First-principles data

Within DD-r2SCANH with spin-orbit coupling, VTaLa2O8 (Cm) is found to have a calculated Eg of 3.5 eV. Within r2SCAN+rVV10, NiSr3O4 (Cmcm) is found to have a bulk modulus of 103 GPa. Within LDA, YNiGa2 (Cmcm) is found to have a formation energy from the elements of -0.7 eV/atom. Cs7B12H12 (R-3m) was studied in r²SCAN (remark: the magnetic order is undecided), where its magnetic moment equals 0.0 μB per atom. spinel Sc2ZnO4 (temperature: 300) was studied in Boltzmann equation in r2SCAN, where its average lattice thermal conductivity at room temperature (r2SCAN) equals 15.2 W m⁻¹ K⁻¹, its smallest principal value of the lattice thermal conductivity tensor at room temperature from the Boltzmann transport equation with r²SCAN equals 15.17 W m⁻¹ K⁻¹, its κph anisotropy ratio (max/min, 300 K, r2SCAN-BTE) equals 1.00, its average relative linewidth ⟨Γ/ω⟩ at room temperature from the r2SCAN phonon Boltzmann equation equals 1.76 % and its r2SCAN BTE coherent share of κ_lat at room temperature equals 3.58 %. Within r2SCAN, static, by perturbation theory, NbOI2 (C2) is found to have a maximum static SHG coefficient for parallel polarizations of 40.22 pm/V and a static powder d_eff of 17.41 pm/V. Within r2SCAN+U, copper(I) borate (R-3c) is found to have a calculated density of 5.03 g/cm^3 and a decomposition energy ΔEd (compound minus competing phases) of 59 meV/atom. Within r2SCANh, WSc2O6 (P2/c) is found to have a static relative permittivity of 27. Within r²SCAN, CsLuSeO3I2 (P21/m) (temperature: 300) is found to have a lattice thermal conductivity along the most conductive direction at room temperature (BTE, r2SCAN) of 0.90 W m⁻¹ K⁻¹, a Tr(κL)/3 of the isotopically pure material at room temperature (BTE, r2SCAN functional) of 0.66 W m⁻¹ K⁻¹, a r2SCAN BTE 4ph share of heat-carrying phonon scattering at room temperature of 23.0 %, a cutoff MFP giving half of the total lattice thermal conductivity at room temperature by the BTE with the r2SCAN meta-GGA of 2.9 nm, an aa component of the lattice thermal conductivity tensor at room temperature (BTE with r2SCAN force constants) of 0.74 W m⁻¹ K⁻¹ and a b-axis lattice thermal conductivity at room temperature from the Boltzmann transport equation with r2SCAN of 0.90 W m⁻¹ K⁻¹. Within r2SCAN+rVV10, LuSi3O (P-3m1) is found to have a formation energy from the elements of -1.4 eV/atom. Sc2Si3O9 (P-1) was studied in HSE06, where its calculated Eg equals 6.5 eV. Within r²SCAN, Al4Zn7Ag (P-3m1) is found to have a phonon-limited resistivity at room temperature along the most conductive direction (r2SCAN) of 6.78 uOhm cm. Within HSE06, BaCsP (P4/nmm) is found to have a calculated Eg of 1.8 eV. AgCs2SbSe4 (P-1) was studied in r2SCAN+rVV10, where its calculated density equals 4.92 g/cm^3, its decomposition energy ΔEd (compound minus competing phases) equals 7 meV/atom and its cohesive energy (E_coh) equals 3.07 eV/atom. vanadium(IV) oxide(M1) was studied in Meep, on r2SCAN+U with the gap of HSE06, where its extinction ratio of the wire grid at 248 nm equals 44.7 dB and its pass-axis transmittance of the wire grid at 248 nm equals 36 %. AlCaAsO4 (Ccc2) was studied in r²SCAN, where its volume per atom equals 14 Å3/atom. Within r²SCAN, Li4NbO4 (P2/c) (remark: the magnetic order is undecided) is found to have a magnetic moment of 0.0 μB per atom. HfZnN2(210) surface (Pna21) was studied in r²SCAN (remark: may be polar), where its E_surf equals 1.9 J/m². Within r2SCAN+rVV10, SiTe2O8 (P21) is found to have a formation energy from the elements of -1.5 eV/atom. Within vdW-DF3-opt2, Mo2SnO8 (C2) is found to have a formation energy from the elements of -1.9 eV/atom. Within AMSET without the carriers' screening of phonons (r2SCAN's bands fitted to HSE06's, with spin-orbit coupling), In4S3 (Pnnm) (temperature: 600, bands: hse06, carriers: holes, doping: 19) is found to have a S (AMSET, p = 10¹⁹ cm⁻³, T = 600 K) of 308 uV/K, a (S²σ)_max for hole doping (AMSET, T = 600 K) of 4.9 μW/(cm K²), a maximum p-type power factor along the best axis at 600 K from AMSET of 8.1 μW/(cm K²), a p-type power factor anisotropy at 600 K (AMSET, best-axis peak over worst-axis value at the same doping) of 3.2 and a p-type zT_max at 600 K for an assumed κ_lat of 0.25. 2H-molybdenum(IV) selenide (temperature: 300, mass of: Se, mass: 32.1) was studied in Boltzmann equation in r2SCAN+D4, with Se's mass set to 32.1, where its κl,avg (300 K, BTE, r2SCAN, mass of one element modified) equals 59.21 W m⁻¹ K⁻¹, its lattice thermal conductivity along the most conductive direction at room temperature (BTE, r2SCAN, atomic mass of one element changed) equals 87.43 W m⁻¹ K⁻¹, its lattice thermal conductivity along the least conductive direction at room temperature (BTE, r2SCAN, one element's atomic mass modified) equals 2.79 W m⁻¹ K⁻¹, its ratio of maximum to minimum directional lattice thermal conductivity at room temperature from the Boltzmann transport equation with r2SCAN and an altered atomic mass for one element equals 31.38, its isotopically pure average lattice thermal conductivity at room temperature (r2SCAN, BTE, one element's mass changed) equals 73.16 W m⁻¹ K⁻¹ and its average frequency-normalised phonon broadening at room temperature from Boltzmann transport in r2SCAN with a modified mass for one element equals 0.22 %. When SiC (P63mc) is measured, the band gap is 3.2 eV (2H). Within derived from HSE06 and from r2SCAN's bands fitted to HSE06's (with spin-orbit coupling), 2H-carborundum (temperature: 300, bands: hse06, carriers: holes, doping: 19) is found to have a calculated band gap including spin-orbit coupling of 3.16 eV. In the lab, TiAl3 (γ, I4/mmm) shows a formation enthalpy of -142.3 kJ/mol, or -0.3687 eV/atom. Within PBEsol, L12 titanium trialuminide (Pm-3m) is found to have a formation energy from the elements of -0.4 eV/atom. ZnC3H9P2O6N·H2O (P-1) was studied in HSE06+D3, where its calculated lowest direct bandgap equals 6.93 eV, its calculated density equals 2.22 g/cm^3 and its decomposition energy ΔEd (compound minus competing phases) equals 110 meV/atom. Within r²SCAN, MgGeSe2(0001) surface (R-3m) is found to have an E_surf of 0.2 J/m². Within r2SCAN+U, WMoO6 (R3) is found to have a magnetic moment of 0.0 μB per atom. Within r2SCAN+rVV10, Bi2Sb2TeSe5S2 (Cm) is found to have a magnetic moment of 0.0 μB per atom. InBe2LiTe4 (I-42m) (wavelength: 470, thickness: 400, diameter: 20, bias: 0.8, gap: HSE06, bands: semilocal) was studied in HSE06, with r2SCAN's spin-orbit correction, where its calculated photodiode band gap equals 1.80 eV. KCaWReO8 (P2/c) was studied in Boltzmann equation in the hybrid HSE06, where its coherence (tunnelling) conductivity normalised to total κL at room temperature (HSE06 + BTE) equals 50.38 % and its average phonon linewidth as a percentage of frequency at room temperature from a BTE calculation at the HSE06 level equals 7.09 %. Pd3Cu2O5 (Cccm) (temperature: 300) was studied in r2SCAN+U, where its four-phonon scattering fraction for heat-carrying modes at room temperature from the Boltzmann transport equation with r2SCAN+U equals 10.0 %, its thermal-conductivity-weighted median phonon mean free path Λ50 at room temperature (Boltzmann transport, r2SCAN with Hubbard U) equals 185.2 nm and its enhancement of lattice thermal conductivity by isotopic purification at room temperature (r2SCAN+U) equals 6.4 %. Within r²SCAN, BaC6F (P63/mmc) is found to have a volume per atom of 12 Å3/atom.